First-principles data

| Formula | Case | Theory | Minimum Cu-Si distance [Å] | Minimum Cu-Co distance [Å] | Bader charge on the copper solute [e] | Grain boundary expansion relative to the clean boundary, measured along the boundary normal [Å] |
|---|---|---|---|---|---|---|
| fluorite CoSi2 Σ3 (112)[1-10] symmetric tilt grain boundary with Cu replacing Si | GB solute coverage = 0.96 atoms nm⁻² | r²SCAN | 2.36 | 2.43 | 0.01 | -0.02 |